DFT results

Calculations on an In atom (bonded to 6 O; 3.52 Å from the defect) at interstitial H (charge -1; as H on metal; nearest metals Ga at 1.7 Å, Zn at 1.7 Å, Zn at 2.8 Å, Ga at 3.1 Å and Zn at 3.2 Å) in InGaZnO₄ in the amorphous state with r²SCAN (remark: not checked against measurements; a learned potential made the glass; usually not the lowest form at this charge; without the cell's charged background, about 0.2 eV higher per unit of positive charge; with the core hole its sign may differ) yield an initial-state In 1s binding-energy shift (relative to its element's mean in the defect-free film) of -0.22 eV and an initial-state In 1s binding-energy shift (relative to the same atom without the defect) of -0.20 eV.
With transition-state theory on r2SCAN+rVV10, we obtain for the etch step (*O)2SiF2 + H2(g) → (*O)SiHF2 + *OH (H2 breaking the Si-O back bond; once the site has reacted with 1 HF) on α-cristobalite SiO2(101) with 4.9 single silanols per nm² (1.63 nm² cell) (remark: this method missed its lab check on barriers) a log10 of the rate of crossing the barrier in s⁻¹ (from the gas at 1 Torr, per free site, 25 °C) of -35.3, a log10 of the rate of crossing the barrier in s⁻¹ (from the gas at 1 Torr, per free site, 250 °C) of -18.8 and a log10 of the rate of crossing the barrier in s⁻¹ (from the gas at 1 Torr, per free site, 600 °C) of -10.1.
With transition-state theory on r2SCAN+rVV10, we obtain for the reaction RuCp2 → C10H9Ru* + H* (by C-H scission, with the H going to the surface's N; RuCp2 = bis(cyclopentadienyl)ruthenium) at a full inhibitor layer of acetic acid (bound by AcOH → C2H3O2* + ½ H2; 5.6 per nm²) on bare TiN(100) (1.78 nm² cell, gas at 10 Pa) (remark: not checked against measurements; a higher saddle may lie on the way; a product has no bond to the surface, and might desorb; the product can fall back, so it assumes a further step that takes 1 s; with estimated vibrations) a log10 of the net rate per site in s⁻¹, ignoring competing reactions (150 °C) of -40.8, a log10 of the net rate per site in s⁻¹, ignoring competing reactions (250 °C) of -35.3 and a log10 of the net rate per site in s⁻¹, ignoring competing reactions (350 °C) of -31.6.
With r2SCAN-D4//PBE0-D3(BJ), we obtain for gaseous MoHF3 an energy of the broken-symmetry singlet relative to the triplet of 41.6 kJ/mol.
With HSE06, we obtain for a vacancy of Hf in HfO2 (space group Pca21) (net spin 0 μB at charge -2 and 1 μB at charge -3, in a metastable form at charge -2) (remark: a lower electronic state was found; one charge is never the lowest (negative U); such values missed their lab check) a relaxation energy (charge -2, from the geometry of charge -3) of 2.21 eV and a relaxation energy (charge -3, from the geometry of charge -2) of 4.63 eV.
With r²SCAN, we obtain for In diffusion along the Σ5(210)[001] STGB in fcc Cu (remark: this method missed its lab check) a migration barrier of the In interstitial or interstitialcy (along [001]) of 1.27 eV and a migration barrier of the In interstitial or interstitialcy (along [1-20]) of 1.27 eV.
With PBEsol ΔSCF on r2SCAN+rVV10 geometries, we obtain for a C atom (bonded to 3 H and N; C-N 1.47 Å; one of 6 alike) of intact adsorbed Ti(NMe2)4 on clean NiAl(110) slab (surface concentration Γ = 1.08 nm⁻²) (remark: its lab check passed, but had no case like this) a core-level C 1s binding energy (from the Fermi level, calibrated to one measured line) of 285.36 eV.
Calculations on the reaction [C11H19O2]* + Ru(tmm)(CO)3 → [C11H19O2]Ru(tmm)(CO)2* + CO (Ru(tmm)(CO)3 = tricarbonyl(trimethylenemethane)ruthenium) at a full inhibitor layer of 2,2,6,6-tetramethyl-3,5-heptanedione (enol) (bound by Hthd → C11H19O2* + ½ H2; 1.9 per nm²) on bare Ru(0001) (1.57 nm² cell, gas at 10 Pa) with transition-state theory on optB88-vdW//r2SCAN+rVV10 (remark: not checked against measurements; an unconfirmed saddle; with estimated vibrations) yield a log10 of the net rate per site in s⁻¹, ignoring competing reactions (150 °C) of -15.6, a log10 of the net rate per site in s⁻¹, ignoring competing reactions (250 °C) of -12.9 and a log10 of the net rate per site in s⁻¹, ignoring competing reactions (350 °C) of -11.0.
Calculations on the coincidence interface of Cu(111) with O-terminated α-quartz SiO2(0001) (matched at 4:1 surface cells, rotated by 0°, SiO2 strained by 2.8% and 2.8%) with r2SCAN+rVV10 (remark: the same calculation in r2SCAN missed its lab check; an idealized interface; the bare oxygen-rich face may have a lower form; the clean interface may be only metastable) yield a work of adhesion of 4.09 J/m² and a work of separation (each face keeping its interfacial atoms) of 4.60 J/m².
With r2SCAN ΔSCF, we obtain for the metal atom (of those within 4 Å) whose 1s level changes most at interstitial H (charge +1) in amorphous indium gallium zinc oxide with an atomic ratio of In:Ga:Zn = 5:1:3 (remark: not checked against measurements; a learned potential made the glass; without the cell's charged background, about 0.2 eV higher per unit of positive charge; some sites aren't minima in HSE06; some sites include a lasting rearrangement of the glass) a core-level Zn 2p binding-energy shift (relative to its element's mean in the defect-free film, mean over 6 sites where that is Zn) of 0.11 eV, a core-level Zn 2p binding-energy shift (relative to its element's mean in the defect-free film, lowest of 6 sites where that is Zn) of -0.19 eV and a core-level Zn 2p binding-energy shift (relative to its element's mean in the defect-free film, highest of 6 sites where that is Zn) of 0.29 eV.
With r2SCAN on r2SCAN+rVV10 geometries, we obtain for a polar o-phase (Pca21) ZrO₂ (111) film with 5 layers of metal ions and vacuum on both sides (bulk P along [001], 1 surface oxygen per face per 46 Å² cell replaced, each by 2 fluorine atoms) (remark: not checked against measurements; it may have no barrier to the lower form; only metastable) a vacuum level at the polarization's positive face minus that at its negative face of -1.26 eV.
Calculations on the reaction SiH2Cl* → SiH2* + Cl* (decomposition of an adsorbed fragment; the group's Cl moves to a surface Si atom that is three or more bonds from its site, and its Si atom bonds to a surface Si atom that is two bonds from its site) at the two atoms of one dimer (Si-SiH2Cl and Si-Cl) on otherwise clean silicon(001)-2×1, strained by +3.0% in-plane (2.51 nm² surface cell) with rev-vdW-DF2//r2SCAN+rVV10 (remark: r2SCAN+rVV10 missed its lab check on barriers; a bare dimer is flat rather than buckled in some state; its electronic state is in doubt; on this stretched face a flat dimer may be lower; the path was followed in a higher electronic state) yield a reverse barrier of 0.92 eV.
Calculations on gaseous GeCl2(OH)2⁺ (doublet, cation of: dichlorodihydroxygermane) with ωB97X-D3(BJ) yield a zero-point energy of 0.828 eV, a lowest harmonic wavenumber of 119 cm-1 and a highest harmonic wavenumber of 3840 cm-1.
With a collision-limit estimate on r2SCAN-D4//PBE0-D3(BJ), we obtain for the gas-phase reaction Si2H6 → SiH2(SiH3) + H (remark: not checked against measurements) a log10 of an upper bound on the high-pressure rate constant in s⁻¹ (200 °C) of -21.5, a log10 of an upper bound on the high-pressure rate constant in s⁻¹ (300 °C) of -14.7 and a log10 of an upper bound on the high-pressure rate constant in s⁻¹ (400 °C) of -9.9.
With harmonic transition-state theory on RPBE//rev-vdW-DF2, we obtain for the reaction NH2N* → NHN* + H* on Mo(111) a log10 of the forward rate constant in s⁻¹ (200 °C) of 7.6, a log10 of the forward rate constant in s⁻¹ (300 °C) of 8.6, a log10 of the forward rate constant in s⁻¹ (400 °C) of 9.3 and a log10 of the backward rate constant in s⁻¹ (300 °C, per site at unit coverages) of 4.6.
With HSE06, we obtain for Si on Al's site next to a vacancy of Al in alpha-Al2O3 (space group R-3c) (charge -1, spin 1/2, about C1 symmetry, nucleus: O with 3 Al at 1.87 to 1.99 Å, with the most spin) a net p spin on the atom (in its PAW sphere) of 0.656 electrons.